Calculated properties

r²SCAN+rVV10 run on a-Si0.77Zr0.18B0.05O1.29N0.45 (remark: a learned potential made the glass) finished: high-frequency relative permittivity (ε∞) = 3.04, relative permittivity εr (static) = 7.14